A neutral O vacancy (site 6 of 8) in Mg3Al2GeO8 in Cm (28-atom cell, from the pure elements) was studied in DFT (LDA) (remark: doubtful: it includes the strain energy of another functional's geometry), where its formation energy equals 7.16 eV.
Within DFT-r2SCAN, neutral Ga_P (site 1 of 4) in ordered In0.125Ga0.875P0.875As0.125 in Cm, no. 8 (32-atom cell, from the pure elements) is found to have a formation energy of 2.79 eV.
Within MACE-MPA-0 (machine-learned potential), neutral Sc_Pd in ScPdAuZn in F-43m, no. 216 (32-atom cell, from the pure elements) is found to have a formation energy of 1.18 eV.
Within DFT (LDA), neutral Va_Se in ordered PbS0.5Se0.25Te0.25 in Pm, no. 6 (32-atom cell, from the pure elements) (remark: doubtful: it includes the strain energy of another functional's geometry) is found to have a formation energy of 2.40 eV.
Neutral Va_Te in Pb3SnSe3Te in Amm2, no. 38 (32-atom cell, from the pure elements) was studied in DFT-r2SCAN, where its formation energy equals 2.30 eV.
Within DFT-HSE06, neutral Mo_Hf in HfMoO4 in I41/amd, no. 141 (24-atom cell, from the pure elements) is found to have a formation energy of 5.10 eV.
Within DFT (LDA), a neutral Cl interstitial in Sn2F3Cl in P213 (24-atom cell, from the pure elements) (remark: doubtful: it includes the strain energy of another functional's geometry) is found to have a formation energy of -0.21 eV.
Within MACE-MPA-0 (machine-learned potential), neutral Sb_Ti in Hf3Ti2Sb3 in P63/mcm, no. 193 (32-atom cell, from the pure elements) is found to have a formation energy of 2.75 eV.
Neutral Va_Cu (site 1 of 2) in Cu3GeTe4 in I-42m, no. 121 (32-atom cell, from the pure elements) was studied in DFT-r2SCAN, where its formation energy equals 0.75 eV.
Within optB86b-vdW, a neutral Al-on-Ni antisite in MgRuNiAl in F-43m (32-atom cell, from the pure elements) (remark: doubtful: it includes the strain energy of another functional's geometry) is found to have a formation energy of 0.34 eV.
Within DFT-HSE06, neutral Va_Sn in Ti5Sn2 in C2/m, no. 12 (28-atom cell, Sn-rich) (remark: doubtful: it includes the strain energy of another functional's geometry) is found to have a formation energy of 3.79 eV.
Within DFT-PBEsol, neutral Va_Zr (14-fold site) in Zr4RhCu3 in R-3m, no. 166 (32-atom cell, from the pure elements) (remark: doubtful: this method may have relaxed the cell to another structure than the given one) is found to have a formation energy of 2.20 eV.
Neutral Va_Sc in Sc6ZrS8 in Fm-3m, no. 225 (30-atom cell, from the pure elements) was studied in PET-OMAD-S (machine-learned potential), where its formation energy equals 2.28 eV.
Within SOGGA, neutral Va_Sn in Zr6RuSn2 in P-62m, no. 189 (27-atom cell, from the pure elements) (remark: doubtful: it includes the strain energy of another functional's geometry) is found to have a formation energy of 4.10 eV.
Within DFT-r2SCAN, a neutral Co-on-Ta antisite in TaCoSi in Pnma (24-atom cell, from the pure elements) is found to have a formation energy of 2.18 eV.
A neutral Rh vacancy (site 1 of 5) in Rh14CuAl in P4/mmm (32-atom cell, from the pure elements) was studied in DFT-HSE06 (remark: doubtful: it includes the strain energy of another functional's geometry), where its formation energy equals 2.06 eV.
Within DFT-PBEsol, neutral H_i in CsClF6 in R-3, no. 148 (24-atom cell, from the pure elements) is found to have a formation energy of -1.90 eV.
Within r2SCAN+rVV10+SOC, neutral Sb_As in ordered Hf0.5Zr0.5Sb0.5As0.5 in P63mc, no. 186 (32-atom cell, from the pure elements) (remark: doubtful: it includes the strain energy of another functional's geometry) is found to have a formation energy of 1.54 eV.
Neutral Va_V in V6IrAl in Pm-3, no. 200 (32-atom cell, from the pure elements) was studied in rev-vdW-DF2 (remark: doubtful: it includes the strain energy of another functional's geometry), where its formation energy equals 2.96 eV.
Neutral W_Ti in Ti2WAl in P4/mmm, no. 123 (32-atom cell, from the pure elements) was studied in DFT-HSE06 (remark: doubtful: it includes the strain energy of another functional's geometry), where its formation energy equals 0.56 eV.
Neutral Va_B in Al2BAs3 in Imm2, no. 44 (30-atom cell, from the pure elements) was studied in DFT-HSE06 (remark: doubtful: it includes the strain energy of another functional's geometry), where its formation energy equals 2.36 eV.
A neutral Ca vacancy in Ca2Sc2Sb2P in I4/mmm (35-atom cell, from the pure elements) was studied in DFT-HSE06 (remark: doubtful: it includes the strain energy of another functional's geometry), where its formation energy equals 1.02 eV.
Within SevenNet-l3i5 (machine-learned potential), neutral Va_O (site 2 of 2) in BaTa5O8 in P4/m, no. 83 (28-atom cell, from the pure elements) is found to have a formation energy of 6.00 eV.
Neutral Ti_Bi in Ti4BiN2S in P-6m2, no. 187 (32-atom cell, from the pure elements) was studied in DFT (LDA) (remark: doubtful: it includes the strain energy of another functional's geometry), where its formation energy equals 0.50 eV.